Calculated properties

CoNa4O3 (Cc), (1 1 -2)-oriented surface; r2SCAN+rVV10 (remark: may be polar); surface energy σ: 0.68 J/m²